{"formula": "Cu2ZnSiS4", "sg": "Pmn21", "case": "Te substituting for Zn, 1 in 4", "xc": "mBEEF", "remark": "doubtful: it includes the strain energy of another functional's geometry", "substitutional energy [eV]": 3.52}
{"formula": "Ru3Si2Ta2", "sg": "R3m", "case": "nickel at the ruthenium position (site 1 of 3), on 1 of 12 sublattice sites", "xc": "PBEsol+SOC", "remark": "doubtful: the moment doesn't fit the electron count, so bands are partly filled on this k-mesh", "calculated largest gap near EF [eV]": 0.232, "calculated E_LUMO − E_HOMO [eV]": 0.000}
{"formula": "SrPd4Ag", "sg": "F-43m", "case": "Ca substituting for Sr, 1 in 4", "xc": "r2SCAN", "DOS near EF (about ±0.4 eV) [states/eV per atom]": 0.563}
{"formula": "Cu2SnCl6", "sg": "R3", "case": "sheet, 1 layer", "xc": "HSE06+D3", "calculated E_gap [eV]": 2.52}
{"formula": "Al2Mo2Ti", "case": "(100) film, thickness t ≈ 10 Å (ordered-cell indices), Ge substitution at the outermost Al sites", "xc": "optB88-vdW", "workfunction [eV]": 4.30}
{"formula": "CuP3Si2", "sg": "Cc", "case": "selenium at the phosphorus position (site 2 of 3), on 1 of 18 sublattice sites", "xc": "r2SCAN", "lattice parameter along the a axis [Å]": 6.396, "b lattice parameter [Å]": 11.11, "c lattice constant [Å]": 6.400, "mean dopant-site bond length (CN = 4) [Å]": 2.459, "change in cell volume per atom [%]": 0.985}
{"formula": "BMg2(100) surface", "sg": "C2/m", "case": "t_film = 10.8 Å", "xc": "PBEsol", "γ_surf [J m-2]": 1.18}
{"formula": "AlInPSb", "sg": "P3m1", "case": "neutral antisite aluminum on the antimony sublattice, supercell size: 36 atoms, reference: pure elements", "xc": "PET-OMat-S (machine-learned potential)", "E_f [eV]": 0.92}
{"formula": "Mo3NbS4Se4", "sg": "Pmm2", "case": "bromine at the sulfur position (next to 3 Mo), on 1 of 16 sublattice sites", "xc": "PET-OMat-S (machine-learned potential)", "remark": "doubtful: it includes the strain energy of another functional's geometry", "substitutional energy [eV]": 0.86}
{"formula": "Cu2SnTe3(100) surface", "sg": "Imm2", "case": "t_film = 8.6 Å", "xc": "HSE06", "DOS near EF (about ±0.2 eV) [states/eV per atom]": 0.313}
{"formula": "Al3RhSn2Y3(10-10) surface", "sg": "P-62m", "case": "t_film = 12.4 Å", "xc": "PBEsol", "DOS near EF (about ±0.2 eV) [states/eV per atom]": 0.506}
{"formula": "Co3Mn(11-20) surface", "sg": "P-6m2", "case": "t_film = 4.9 Å", "xc": "r2SCAN", "total magnetic moment per atom [μ_B/atom]": 2.38}
{"formula": "Ba3La4O9", "sg": "R3", "case": "phosphorus at the oxygen position (site 3 of 3), on 1 of 18 sublattice sites", "xc": "r2SCAN", "lattice parameter along the a axis [Å]": 6.424, "c lattice constant [Å]": 27.46, "mean dopant-site bond length (CN = 4) [Å]": 3.039, "change in cell volume per atom [%]": 2.827}
{"formula": "As2Te2TiZr", "sg": "Imm2", "xc": "PBEsol", "cell volume per atom [Å3/atom]": 20.9}
{"formula": "Al2IrRh3W2", "sg": "I4mm", "xc": "HSE06", "formation energy from the elements [eV atom⁻¹]": -0.77}
{"formula": "O3TiV", "sg": "R3c", "case": "magnesium at the vanadium position, on 1 of 8 sublattice sites", "xc": "HSE06", "calculated largest gap near EF [eV]": 1.020, "calculated E_LUMO − E_HOMO [eV]": 1.020, "total spin moment ms of the cell [μ_B]": 3, "maximum local spin moment [μ_B]": 2.324}